According to PBE+U, CuZnCr4O8 [F-43m] has a calculated lowest unoccupied minus highest occupied band energy on the Brillouin-zone sampling grid (can exceed the band gap, 0 if smaller than 0.1 eV) of 0.00 eV.
At the WC level, Ca$_{3}$AsBiO$_{7}$ [I4mm] shows a N(E) within ~0.4 eV of E$_{F}$ of 0.119 states/eV per atom.